{"formula": "ilmenite-type ZnSnO3", "sg": "R-3", "case": "(10-11) surface, 8.7 Å film", "xc": "SevenNet-l3i5 (machine-learned potential)", "specific surface energy [J m-2]": 1.5}